Crystal  Symmetry  Theory  net spin moment [μB per atom]
Cu6ZnAl  Fm-3m, #225  r²SCAN  0.00
BiOF  Fddd, #70  PBEsol  0.00